Q: What does PBEsol+SOC give for MoP2 [Cmc2_1]?
A: The density of states within about 0.4 eV of the Fermi energy is 0.189 states/eV per atom.

Q: What does GGA-PBEsol give for a neutral Ni vacancy (next to 1 Co, 3 Mn and 8 Ni) in MnCoNi6 [C2/m] (32-atom cell)?
A: The density of states within about 0.4 eV of the Fermi energy is 1.333 states/eV per atom, the spin polarisation in the vicinity of the Fermi level is -37.94 %, the net spin magnetisation per cell is 33.66 μB and the largest single-site spin moment (m_max) is 3.205 μB.

Task: estimate the TM result for Ta5Ti2C7 [R-3m].
Answer: density of states within about 0.4 eV of the Fermi energy 0.297 states/eV per atom

Task: estimate the r2SCAN+D3(BJ) result for V substituting for Nb in Nb3Au [Pm-3n] (4.17% V).
Answer: density of states within about 0.4 eV of the Fermi energy 1.084 states/eV per atom, spin polarisation in the vicinity of the Fermi level 5.56 %, net spin magnetisation per cell 6.217 μB and largest single-site spin moment (m_max) 1.548 μB

Task: estimate the r²SCAN result for a substitutional As impurity at the Si site in Sc3Si2 [P4/mbm] (1/12 substitution).
Answer: density of states within about 0.4 eV of the Fermi energy 0.793 states/eV per atom

Q: What does LDA give for a neutral Al antisite on the Zr site in Zr3Co2PdAl3 [P31m] (27-site supercell)?
A: The density of states within about 0.4 eV of the Fermi energy is 0.635 states/eV per atom.

Q: What does HISS give for a neutral Pd antisite on the Al site (13-fold site) in Pd5Al6 [C2/m] (33-site supercell)?
A: The density of states within about 0.4 eV of the Fermi energy is 0.277 states/eV per atom.

Q: What does MS2 give for NiAs-type AlAs [P63/mmc]?
A: The density of states within about 0.4 eV of the Fermi energy is 0.198 states/eV per atom.

Q: What does GGA-PBEsol give for BaAuSn [P63/mmc]?
A: The density of states within about 0.4 eV of the Fermi energy is 0.806 states/eV per atom.

Task: estimate the BEEF-vdW result for MgPt2Ga2 [Pmmn].
Answer: density of states within about 0.4 eV of the Fermi energy 0.346 states/eV per atom

Task: estimate the vdW-DF3-opt1 result for a neutral Zn vacancy (6-fold site) in MgCu6Zn6 [P6/mmm] (39-site supercell).
Answer: density of states within about 0.4 eV of the Fermi energy 0.298 states/eV per atom

Q: What does GGA-PBEsol give for Mg2Pt3Ga2 [R-3m]?
A: The density of states within about 0.4 eV of the Fermi energy is 0.239 states/eV per atom.